When the C interstitial in ferroelectric orthorhombic HfO<sub>2</sub> is calculated with HSE06, the minimum C–O interatomic distance in charge state +4 is 1.27 Å, the minimum C–O interatomic distance in charge state +2 is 1.27 Å, the minimum C–O interatomic distance in charge state +1 is 1.34 Å, the minimum C–O interatomic distance in charge state 0 is 1.30 Å, the minimum C–O interatomic distance in charge state -1 is 1.38 Å and the minimum C–O interatomic distance in charge state -2 is 1.46 Å. We ran DD-RSH-CAM on a C dopant on an O site in triclinic ordered Hf<sub>0.5</sub>Zr<sub>0.5</sub>O<sub>2</sub> in P-1, No. 2 (ordered alloy, Wyckoff 2i, site environment 1 Hf + 2 Zr + 1 O, d<sub>avg</sub> = 2.20 Å) and found that its minimum C–O interatomic distance in charge state +1 is 1.40 Å, its off-centre displacement of the C atom at charge +1 is 0.94 Å, its minimum C–O interatomic distance in charge state 0 is 1.53 Å, its off-centre displacement of the C atom at charge 0 is 0.89 Å, its minimum C–Zr interatomic distance in charge state -1 is 2.10 Å and its off-centre displacement of the C atom at charge -1 is 0.23 Å. We ran HSE06 on the C interstitial in rutile (TiO<sub>2</sub>) (remark: this charge state isn't settled) and found that its minimum C–O interatomic distance in charge state +4 is 1.28 Å and its minimum C–O interatomic distance in charge state +3 is 1.28 Å. We ran HSE06 on a C dopant on a Si site in hafnon (HfSiO<sub>4</sub>) (remark: this charge state isn't settled) and found that its minimum C–O interatomic distance in charge state -2 is 1.40 Å and its off-centre displacement of the C atom at charge -2 is 1.23 Å. When interstitial C in B-Nb2O5 in C2/c is calculated with DD-RSH-CAM, the minimum C–O interatomic distance in charge state +4 is 1.26 Å, the minimum C–O interatomic distance in charge state +3 is 1.26 Å and the minimum C–O interatomic distance in charge state 0 is 1.19 Å. We ran DD-RSH-CAM on interstitial C in wurtzite ZnO in P63mc and found that its minimum C–O interatomic distance in charge state +4 is 1.25 Å, its minimum C–O interatomic distance in charge state +2 is 1.25 Å, its minimum C–O interatomic distance in charge state +1 is 1.19 Å and its minimum C–O interatomic distance in charge state 0 is 1.26 Å. When C on O's site in Pb2ZrTiO6 in R3m (on the 9b site with 1 Zr + 1 Ti + 1 Pb neighbours at a mean 2.19 Å) is calculated with DD-RSH-CAM, the minimum C–O interatomic distance in charge state +6 is 1.26 Å, the off-centre displacement of the C atom at charge +6 is 2.11 Å, the minimum C–O interatomic distance in charge state +4 is 1.26 Å, the off-centre displacement of the C atom at charge +4 is 1.26 Å, the minimum C–Ti interatomic distance in charge state -2 is 1.99 Å and the off-centre displacement of the C atom at charge -2 is 0.10 Å. We ran r2SCAN on the C interstitial in alpha-quartz SiO<sub>2</sub> in P3<sub>2</sub>21, No. 154 and found that its minimum C–O interatomic distance in charge state +4 is 1.29 Å, its minimum C–O interatomic distance in charge state +2 is 1.12 Å, its minimum C–O interatomic distance in charge state 0 is 1.23 Å, its minimum C–O interatomic distance in charge state -1 is 1.33 Å and its minimum C–O interatomic distance in charge state -2 is 1.43 Å. We ran HSE06 on a C dopant on an Al site in yttrium aluminum garnet (Y<sub>3</sub>Al<sub>5</sub>O<sub>12</sub>) (Wyckoff position 24d, coordinated by 4 O at an average distance of 1.77 Å) and found that its minimum C–O interatomic distance in charge state +1 is 1.28 Å, its off-centre displacement of the C atom at charge +1 is 0.58 Å, its minimum C–O interatomic distance in charge state -1 is 1.30 Å and its off-centre displacement of the C atom at charge -1 is 1.29 Å. When a C dopant on an Y site in cubic Y<sub>2</sub>O<sub>3</sub> (Wyckoff position 24d, coordinated by 6 O at an average distance of 2.28 Å) is calculated with DD-RSH-CAM, the minimum C–O interatomic distance in charge state +1 is 1.26 Å, the off-centre displacement of the C atom at charge +1 is 1.27 Å, the minimum C–O interatomic distance in charge state -1 is 1.29 Å, the off-centre displacement of the C atom at charge -1 is 1.79 Å, the minimum C–O interatomic distance in charge state -2 is 1.38 Å and the off-centre displacement of the C atom at charge -2 is 1.97 Å. When interstitial C in ferroelectric LiTaO3 in R3c is calculated with DD-RSH-CAM, the minimum C–O interatomic distance in charge state +4 is 1.26 Å, the minimum C–O interatomic distance in charge state 0 is 1.23 Å, the minimum C–O interatomic distance in charge state -1 is 1.31 Å and the minimum C–O interatomic distance in charge state -2 is 1.33 Å. When a C dopant on an O site in cubic SrTiO<sub>3</sub> in Pm-3m, No. 221 is calculated with DD-RSH-CAM, the minimum C–O interatomic distance in charge state +4 is 1.26 Å, the off-centre displacement of the C atom at charge +4 is 1.04 Å, the minimum C–Ti interatomic distance in charge state -2 is 1.87 Å and the off-centre displacement of the C atom at charge -2 is 0.12 Å. When a C dopant on an O site in normal spinel MgAl<sub>2</sub>O<sub>4</sub> is calculated with HSE06 (remark: this charge state isn't settled), the minimum C–O interatomic distance in charge state +4 is 1.28 Å, the off-centre displacement of the C atom at charge +4 is 1.54 Å, the minimum C–O interatomic distance in charge state +3 is 1.42 Å, the off-centre displacement of the C atom at charge +3 is 1.34 Å, the minimum C–Mg interatomic distance in charge state +1 is 2.16 Å and the off-centre displacement of the C atom at charge +1 is 0.20 Å. When a C dopant on a Ta site in B-Ta<sub>2</sub>O<sub>5</sub> is calculated with HSE06 (remark: this charge state isn't settled), the minimum C–O interatomic distance in charge state +3 is 1.27 Å, the off-centre displacement of the C atom at charge +3 is 1.41 Å, the minimum C–O interatomic distance in charge state +2 is 1.27 Å, the off-centre displacement of the C atom at charge +2 is 1.41 Å, the minimum C–O interatomic distance in charge state -1 is 1.25 Å and the off-centre displacement of the C atom at charge -1 is 1.14 Å. When a C dopant on a Dy site in C-type Dy<sub>2</sub>O<sub>3</sub> (Wyckoff position 24d, coordinated by 6 O at an average distance of 2.28 Å) is calculated with HSE06, the minimum C–O interatomic distance in charge state +1 is 1.27 Å, the off-centre displacement of the C atom at charge +1 is 1.18 Å, the minimum C–O interatomic distance in charge state -1 is 1.30 Å, the off-centre displacement of the C atom at charge -1 is 1.73 Å, the minimum C–O interatomic distance in charge state -3 is 1.48 Å and the off-centre displacement of the C atom at charge -3 is 2.22 Å. We ran DD-RSH-CAM on a C dopant on an O site in tetragonal BaTiO<sub>3</sub> in P4mm, No. 99 (Wyckoff position 2c, coordinated by 2 Ti at an average distance of 1.99 Å) (remark: the perfect host is probably unstable at 0 K) and found that its minimum C–O interatomic distance in charge state +4 is 1.26 Å, its off-centre displacement of the C atom at charge +4 is 0.93 Å, its minimum C–Ti interatomic distance in charge state -2 is 1.88 Å and its off-centre displacement of the C atom at charge -2 is 0.03 Å.